First-principles data

## FeRh2Al3 intermetallic (P4/mmm, #123)
GGA-PBEsol results
remark: without LO-TO splitting
highest zone-center phonon: 396 cm⁻¹

## Ga5N2P2Sb (R3m, #160)
PET-MAD-S 1.6 (machine-learned potential) results
remark: without LO-TO splitting
highest zone-center phonon: 625 cm⁻¹

## CuAsF5 (C2/c, #15)
SevenNet-0+D3(BJ) (machine-learned potential) results
remark: not the ground state; without LO-TO splitting
highest zone-center phonon: 597 cm⁻¹

## RhPd2Cu5 intermetallic (I4/mmm, #139)
PET-MAD-S 1.6 (machine-learned potential) results
remark: without LO-TO splitting
highest zone-center phonon: 243 cm⁻¹

## AgAuPdSn intermetallic (F-43m, #216)
PET-OMat-S (machine-learned potential) results
remark: without LO-TO splitting
highest zone-center phonon: 127 cm⁻¹

## CoPtNi5 (R3m)
PET-OMat-S (machine-learned potential) results
remark: without LO-TO splitting
highest zone-center phonon: 284 cm⁻¹

## Mg2ZrIr3 intermetallic (Cmmm, #65)
GGA-PBEsol results
remark: without LO-TO splitting
highest zone-center phonon: 359 cm⁻¹

## strontium lanthanum silver germanide (SrLaAg2Ge2) (P-3m1, #164)
PET-OMAD-S (machine-learned potential) results
remark: doubtful: it relaxed to a cell whose proportions differ from the given one's by over 8%; without LO-TO splitting
highest zone-center phonon: 180 cm⁻¹